According to r²SCAN with HSE06 band edges, Sc vacancy in ScAl3C3 [P63/mmc] has a transition level above valence band (0/-1) of 0.00 eV, a transition level below conduction band (0/-1) of 0.74 eV, a transition level above valence band (-1/-2) of 0.01 eV, a transition level below conduction band (-1/-2) of 0.74 eV, a transition level above valence band (-2/-3) of 0.01 eV and a transition level below conduction band (-2/-3) of 0.73 eV.

At the HSE level, a Ni_Cu center in Dy3CuGeSe7 [P63, hexagonal] (remark: 4f levels left out) shows a transition level above valence band (+1/0) of 0.95 eV, a transition level below conduction band (+1/0) of 1.09 eV, a transition level above valence band (0/-1) of 1.94 eV and a transition level below conduction band (0/-1) of 0.10 eV.

At the r²SCAN level, the B_Ge-V_Ge associate in diamond-cubic germanium [Fd-3m, cubic] shows a transition level above valence band (-1/-2) of 0.27 eV and a transition level above valence band (-2/-3) of 0.48 eV.

At the PBE0 level, Al on In's site next to Mg on In's site in bixbyite In2O3 [Ia-3] shows a transition level above valence band (0/-1) of 1.33 eV.

At the HSE level, Te on Zn's site in Cd4ZnTe5 [R3m] shows a transition level above valence band (+2/+1) of 0.07 eV, a transition level below conduction band (+2/+1) of 1.50 eV, a transition level above valence band (+1/0) of 0.29 eV, a transition level below conduction band (+1/0) of 1.29 eV, a transition level above valence band (0/-1) of 1.41 eV and a transition level below conduction band (0/-1) of 0.17 eV.

According to HSE, Te on Sb's site in zinc-blende GaSb [F-43m] (remark: further charges may be stable) has a transition level above valence band (+1/0) of 0.87 eV and a transition level below conduction band (+1/0) of 0.00 eV.

According to HSE, a V_O center in trigonal yttrium oxysulphide has a transition level above valence band (+2/+1) of 2.09 eV, a transition level below conduction band (+2/+1) of 2.05 eV, a transition level above valence band (+1/0) of 2.88 eV, a transition level below conduction band (+1/0) of 1.26 eV, a transition level above valence band (0/-1) of 4.02 eV and a transition level below conduction band (0/-1) of 0.12 eV.

At the HSE level, a V_Te center in rock-salt strontium telluride (remark: further charges may be stable) shows a transition level above valence band (+2/+1) of 1.16 eV, a transition level below conduction band (+2/+1) of 1.29 eV, a transition level above valence band (+1/0) of 2.06 eV and a transition level below conduction band (+1/0) of 0.38 eV.

At the HSE level, F on Te's site in NaPrTe2 [Fd-3m] (remark: 4f levels left out) shows a transition level above valence band (+1/0) of 1.60 eV and a transition level below conduction band (+1/0) of 0.02 eV.

At the HSE level, Cl on S's site in Zr2SeS3 [C2/m] (site 4i at 0.37 0 0.05) shows a transition level above valence band (+1/0) of 1.33 eV and a transition level below conduction band (+1/0) of 0.01 eV.

According to r²SCAN with HSE06 band edges, a N_P center in alpha-iron tetraphosphide (Wyckoff 4e, x = 0.35, y = 0.11, z = 0.15) has a transition level above valence band (+1/0) of 0.58 eV, a transition level below conduction band (+1/0) of 1.46 eV, a transition level above valence band (0/-1) of 1.71 eV and a transition level below conduction band (0/-1) of 0.34 eV.

At the r²SCAN+rVV10 with HSE06 band edges level, interstitial H in AgZn2InTe4 [I-42m] shows a transition level above valence band (+1/-1) of 0.86 eV and a transition level below conduction band (+1/-1) of 0.67 eV.

At the HSE level, O on N's site in SrSiN2 [P21/c] (site 4e at 0.29 0.09 0.92) shows a transition level above valence band (+1/-1) of 3.07 eV and a transition level below conduction band (+1/-1) of 1.00 eV.

According to HSE, a Te_i center in ordered Mg0.125Cd0.875Te [F-43m, cubic] has a transition level above valence band (+2/+1) of 0.22 eV, a transition level below conduction band (+2/+1) of 1.54 eV, a transition level above valence band (+1/0) of 0.38 eV and a transition level below conduction band (+1/0) of 1.38 eV.

According to HSE, a Zr_In center in tetragonal indium(III) sulfide (Wyck. 16h, x/a = 0, y/b = 0.02, z/c = 0.67) (remark: further charges may be stable) has a transition level above valence band (+1/0) of 1.85 eV and a transition level below conduction band (+1/0) of 0.02 eV.

At the HSE level, interstitial H in Na3SiSe4 [P21/c] shows a transition level above valence band (+1/-1) of 1.10 eV and a transition level below conduction band (+1/-1) of 1.63 eV.